| crystal | space group | theory | result |
|---|---|---|---|
| NaLaSiS4 | P21 | r2SCAN shifted to the HSE06 gap | refractive index extrapolated to infinite wavelength 2.19; high-frequency dielectric constant 4.81; refractive index at 589 nm 2.28; optical birefringence (λ → ∞) 0.075; Δn at 589 nm 0.092; Abbe number (ν_d) 18 |
| Sr2SiSe2S2 | P21/m | r2SCAN+SOC | spin splitting of the valence band 0.00 meV; k-linear spin-splitting coefficient of the valence band 0.00 eV Å; spin splitting Δ_CB 0.00 meV; spin-splitting coefficient α for conduction electrons 0.00 eV Å |
| Sc2Br3Cl | C2/m | r2SCAN+rVV10 | mean atomic volume 25.8 Å3/atom |
| BaLaMg2Ni | P4/mmm | r2SCAN | mean atomic volume 29.2 Å3/atom |
| Hf2TaNbC4 | P2/m | r2SCAN | interband contribution to ε_2 at 3 eV 11; interband contribution to ε_2 at 5 eV 15 |
| AuSe2Br6 | P-1 | r2SCAN+rVV10 | mean atomic volume 30.7 Å3/atom |
| Nd2MgFeO6 | P21/c | r2SCAN+U | electron effective mass m_n* (density of states) 7.5 m_0; CB effective density of states at 300 K 5.1e+20 cm⁻³; ΔE to next CB (same spin) 0.00 eV; valence-band hole effective mass 17 m_0; effective hole mass for density of states calculations 16 m_0; hole effective density of states (Nv) at 300 K 1.7e+21 cm⁻³ |
| FrFe2S3 | Cmcm | r2SCAN+SOC | magnetocrystalline anisotropy K 0.025 MJ/m³; magnetic anisotropy energy (MAE) 0.012 meV per magnetic atom |
| CuCo2(PO4)2 | P-1 | r2SCAN+U | m_e* 12.00 m_0 |
| Y4Ni2Ga5 | P2/m | r2SCAN | d_NN(Ni–Ni) 2.51 Å; closest Ni–Ga contact distance 2.58 Å; d_NN(Ga–Ga) 2.67 Å; closest Y–Ni contact distance 2.81 Å |
| CaMg30MnO32 | P4/mmm | r2SCAN+U | electron effective mass m_n* (density of states) 0.24 m_0; CB effective density of states at 300 K 2.9e+18 cm⁻³; ΔE to next CB (same spin) 0.97 eV; separation between the spin-up and spin-down conduction band minima 0.08 eV; valence-band hole effective mass 36 m_0; effective hole mass for density of states calculations 7.9 m_0 |
| La2(HPO3)3·2H2O | P-1 | r2SCAN | ΔE_hull 31 meV/atom; cohesive energy per atom 4.96 eV/atom; ρ_calc 3.45 g/cm3 |
| BaPd6As4 | P-6m2 | r2SCAN | optical dielectric constant (real part, 633 nm) -4.3; imaginary part of the dielectric function at 633 nm 11 |
| V5CP2 | Pbam | r2SCAN | electronic density of states at the Fermi level N(E_F) 0.68 per eV per atom |
| Ag3SnI2F6 | C2/m | r2SCAN | mean atomic volume 19.7 Å3/atom |
| V4Cr2Ga | R-3m | r2SCAN | Bader volume averaged over V sites 12.5 Å3; Bader volume averaged over Cr sites 14.0 Å3; Bader volume averaged over Ga sites 16.6 Å3 |